Calculated properties

We ran r2SCAN on rhombohedral Ca$_{3}$Zn$_{8}$In (space group R3m, #160) and found that its resistivity–mean free path product along the worst axis is 19.5 ×10⁻¹⁶ Ω m².
We ran r2SCAN on tetragonal Ni$_{6}$ZnGa (space group P4/mmm, #123) and found that its real part of the dielectric constant at a wavelength of 633 nm is -12 and its imaginary part of the dielectric constant at a wavelength of 633 nm is 22.